Computed values

BiAu2AgBa4 (space group R3m), 75% unlike-species pairs, R3m ordering; HSE12s (remark: doubtful: it includes the strain energy of another functional's geometry); energy relative to the R-3m ordering: 0.605 meV atom⁻¹
SnGeSe2 (space group Fd-3m); OFR2; energy relative to the R-3m ordering: 0.119 meV atom⁻¹